Task: estimate the HSE06 ΔSCF on r2SCAN geometries result for a Bi atom occupying a Cd lattice site in zinc-blende CdTe (charge +1, atom: Te with 3 Cd at 2.88 Å and 1 Bi at 3.02 Å, 3.0 Å from the defect) (remark: such values missed their lab check, which had only other elements).
Answer: Te 3d core-level shift relative to the perfect crystal 0.32 eV